Computed values

When Tl2PbS2 [#164] is calculated with r²SCAN+rVV10, the shear elastic modulus is 15 GPa and the Young's modulus is 38 GPa.